Computed values

revTPSS run on Ta2BP (P6_3/mmc, No. 194) finished: density of states within about 0.2 eV of the Fermi level = 0.217 states/eV per atom
DFT-HSE06 run on TiNb3Mo2C3 (P3m1, No. 156) finished: density of states within about 0.2 eV of the Fermi level = 0.407 states/eV per atom
DFT-r2SCAN run on beta-tungsten, (110) biaxial strain, ε = -2.4% finished: density of states within about 0.2 eV of the Fermi level = 0.297 states/eV per atom, energy relative to the unstrained cell = 31.98 meV/atom, mean in-plane stress, positive in tension = -13.50 GPa
DFT-HSE06 run on InGa2B2Bi5 (R3m) finished: density of states within about 0.2 eV of the Fermi level = 0.133 states/eV per atom
rev-vdW-DF2 run on Ni4W (I4/m) finished: density of states within about 0.2 eV of the Fermi level = 0.921 states/eV per atom
N12 run on Pt3ZnGa2 (P4/mmm, No. 123) finished: density of states within about 0.2 eV of the Fermi level = 0.299 states/eV per atom
HISS run on Sc3Ru2Si (P4/mmm, No. 123), constrained to the Sc3Ru2Ga lattice finished: density of states within about 0.2 eV of the Fermi level = 0.330 states/eV per atom
DFT (LDA) run on CaF2-type cobalt disilicide finished: density of states within about 0.2 eV of the Fermi level = 0.336 states/eV per atom, mean Fermi velocity = 7.585 10⁵ m/s
SG4 run on La2Cu2GeGa (P-6m2, No. 187) finished: density of states within about 0.2 eV of the Fermi level = 0.842 states/eV per atom
DFT-r2SCAN run on TiV2Si6 (C222, No. 21), constrained to the TiNb2Si6 lattice finished: density of states within about 0.2 eV of the Fermi level = 0.346 states/eV per atom
DFT-HSE06 run on MgNi2Ga (P4/mmm, No. 123) finished: density of states within about 0.2 eV of the Fermi level = 0.369 states/eV per atom, mean Fermi velocity = 6.494 10⁵ m/s, shear modulus (Hill average) = 39.14 GPa, Young's modulus (Hill average) = 105.7 GPa, elastic constant C11 = 138.0 GPa, elastic constant C12 = 111.1 GPa
DFT-HSE06 run on InAg6Al (P-6m2) finished: density of states within about 0.2 eV of the Fermi level = 0.293 states/eV per atom
DFT-PBEsol run on TaNb5Ir2 (I4/mmm, No. 139) finished: density of states within about 0.2 eV of the Fermi level = 0.842 states/eV per atom, shear modulus (Hill average) = 48.98 GPa, Young's modulus (Hill average) = 137.2 GPa, elastic constant C11 = 325.9 GPa, elastic constant C12 = 188.0 GPa, elastic constant C13 = 175.4 GPa
DFT-HSE06 run on BaMg2Au (R3m) finished: density of states within about 0.2 eV of the Fermi level = 0.531 states/eV per atom, mean Fermi velocity = 5.883 10⁵ m/s
mBEEF run on NbNiSi (P-62m, No. 189) finished: density of states within about 0.2 eV of the Fermi level = 0.709 states/eV per atom
DFT-HSE06 run on In4Sn (C2/m, No. 12), (001) biaxial strain, ε = -0.75% finished: density of states within about 0.2 eV of the Fermi level = 0.418 states/eV per atom, energy relative to the unstrained cell = 0.979 meV/atom, mean in-plane stress, positive in tension = -0.811 GPa
r2SCAN+SOC run on Ta2CoRu5 (I4/mmm, No. 139), at a pressure of 3 GPa finished: density of states within about 0.2 eV of the Fermi level = 1.037 states/eV per atom
DFT-HSE06 run on TiPdPtGa (F-43m, No. 216) finished: density of states within about 0.2 eV of the Fermi level = 0.576 states/eV per atom, mean Fermi velocity = 4.228 10⁵ m/s
DFT (LDA) run on Si2Ge3C (Imm2, No. 44) finished: density of states within about 0.2 eV of the Fermi level = 0.031 states/eV per atom
HSE06+D3(BJ) run on MoNbS2Se2 (P-6m2), on the lattice of MoVS2Se2 finished: density of states within about 0.2 eV of the Fermi level = 0.372 states/eV per atom
vdW-DF3-opt2 run on NbRuIrCo (Pmmm) finished: density of states within about 0.2 eV of the Fermi level = 0.856 states/eV per atom, mean Fermi velocity = 4.109 10⁵ m/s
r2SCAN+rVV10 run on TaWSe2Te2 (P3m1, No. 156), (0001) biaxial strain, ε = +0.5% finished: density of states within about 0.2 eV of the Fermi level = 0.477 states/eV per atom, energy relative to the unstrained cell = 0.698 meV/atom, mean in-plane stress, positive in tension = 0.927 GPa
DFT (LDA) run on TiNiSi4 (R-3m), +0.75% uniaxial strain along [11-20] finished: density of states within about 0.2 eV of the Fermi level = 0.361 states/eV per atom, energy relative to the unstrained cell = 0.436 meV/atom, uniaxial stress, positive in tension = 1.285 GPa
SCAN run on SrFe2C2 (I4/mmm, No. 139) finished: density of states within about 0.2 eV of the Fermi level = 0.545 states/eV per atom